LuCoC2 (Amm2, No. 38) was studied in r2SCAN+D4, where its net spin moment equals 0.00 μB/atom.
Co2Si (Pnma) was studied in OFR2, where its net spin moment equals 0.32 μB/atom.
AlB2-type manganese diboride (P6/mmm, No. 191) was studied in r2SCAN0 (remark: in its own antiferromagnetic order), where its net spin moment equals 0.00 μB/atom. As measured, it has a saturation moment per atom of 0.0633 μB (AlB2 type).
Within BLYP, D8m Cr5Si3 is found to have a net spin moment of 0.00 μB/atom.
Within r2SCAN+U, BaYb2CuO5 (Pnma, No. 62) (remark: in its own antiferromagnetic order) is found to have a net spin moment of 0.00 μB/atom.
BaV6O11 (P6_3/mmc, No. 194) was studied in GGA-PBE, where its net spin moment equals 0.56 μB/atom.
Within GGA-PBEsol, cubic Laves phase HfCo2 is found to have a net spin moment of 0.11 μB/atom.
Within r2SCAN+rVV10, K6Yb3P5S20 (C2/c, No. 15) is found to have a net spin moment of 0.03 μB/atom.